## a-Ti₀.₃₃Si₀.₆₇/Si (contact sample 3, dopant: Sb_Si, plane 4, site 1, NN: 4 Si)
DFT-r2SCAN results
change in volume relative to the undoped structure: 6.64 Å^3
energy retained once the dopant has been removed: 0.00032 eV
unrecovered volume change after removing the dopant (magnitude): 0.17 Å^3

## Rh Σ11(113) with B_Rh at the tight GB site
r2SCAN (our DFT code, on a learned potential's structure, mesh ang: 24) results
average segregation energy per defect: -0.33 eV
GB energy: 0.0600 J/m^2

## O hopping along Si²⁺-O-Si⁴⁺ at a Si(001)/SiO2 interface, model B (across 16: Si-O-Si 145°)
DFT-HSE06 results
formation energy with respect to the atom in crystalline silicon: 4.40 eV
energy difference for the hop (final minus initial): 0.000 eV
hopping barrier: 0.85 eV

## Ge-site B impurity in the amorphous overlayer of Ti₀.₅₀(Si,Ge)0.50/Si₀.₅Ge₀.₅ contact sample #13 (site #3, neighbors Ti ×5, Ge ×1, Si ×1)
HSE06 (VASP, unrelaxed, k points: 4) results
E_seg (bulk → site): -0.55 eV
change in electron Schottky barrier height: 0.077 eV

## elementary fluorine diffusion step along Si⁰–Si³⁺–O in structure A of the (111)-oriented Si–SiO₂ interface (-1 charge state, entry 45 with Si–Si = 2.36 Å and Si–O–Si = 141°)
DFT-HSE06 results
formation energy relative to the equally charged host, with the atom's chemical potential taken in crystalline Si: -0.88 eV
energy difference for the hop (final minus initial): -1.51 eV
hopping barrier: 0 eV

## sample 1 of the interface between amorphous Ti₀.₆₂(Si,Ge)0.38 and the underlying Si₀.₅Ge₀.₅ with As-for-Ge substitution in the film (site 7, adjacent to 8 Ti and 1 Si)
r2SCAN (VASP, unrelaxed, k points: 2) results
E_seg (bulk → site): -1.35 eV
change in electron Schottky barrier height: -0.001 eV

## O2 on Co(0001), with oxygen at 1/2 ML
HSE06 (VASP) results
O₂ dissociation activation energy E_a: 1.04 eV
dissociative adsorption energy of O₂: -1.28 eV
surface work function φ prior to O₂ adsorption: 6.15 eV

## Ru (213̄0) GB + O interstitial (site #2)
LDA (CP2K, on a learned potential's structure) results
specific resistance: 0.767 fΩ m²

## chemisorbed oxygen on Os/Re(0001) capped with one monolayer of Re (-1% strain)
BEEF-vdW (VASP) results
energy of adsorption of oxygen at 1/4 ML surface coverage: -3.39 eV
ω_⊥ of adsorbed O at θ = 1/4 ML: 539 cm^-1

## a-Zr₀.₅₀Si₀.₅₀/Si (contact sample 1, dopant: Al_Si, plane 2, site 3, NN: 4 Si)
DFT-r2SCAN results
change in volume relative to the undoped structure: -0.619 Å^3
energy retained once the dopant has been removed: 0.0014 eV
unrecovered volume change after removing the dopant (magnitude): 0.23 Å^3

## a-Ti₀.₅₀Si₀.₅₀/Si (contact sample 10, dopant: B_Si, plane 3, site 2, NN: 4 Si)
a tunnelling model on HSE06+SOC results
log10 of the specific contact resistivity in Ω·cm²: -9.05

## As hopping along Si²⁺-O-Si³⁺ at a rough Si(001)/SiO2 interface (across 30: Si-O-Si 171°) at +6.0% strain
PET-MAD (a learned potential) results
energy difference for the hop (final minus initial): 0.190 eV
hopping barrier: 1.58 eV

## Al_Si at the a-Ti₀.₅₀Si₀.₅₀/Si contact (plane 5, site 3, 4 Si neighbours, wide sample 3)
a tunnelling model on HSE06+SOC results
log10 of the specific contact resistivity in Ω·cm²: -8.77

## Σ = 9 (114) coincidence site lattice boundary in pure copper
DFT-r2SCAN results
GB energy: 0.732 J/m^2
excess free volume: 0.153 Å
specific resistance: 0.111 fΩ m²

## O adsorbed on monolayer Rh on Pt(111) after exposure to 3 L of O₂ at 600 K
the mean of r2SCAN and BEEF-vdW results
differential O adsorption energy at the final coverage: -2.51 eV
⟨E_ads(O)⟩: -2.49 eV

## W Σ3(112) with H_i at GB site 1 and Si_W at the roomy GB site
r2SCAN (our DFT code, on a learned potential's structure, coarse mesh) results
average segregation energy per defect: -0.31 eV
GB energy: -0.0200 J/m^2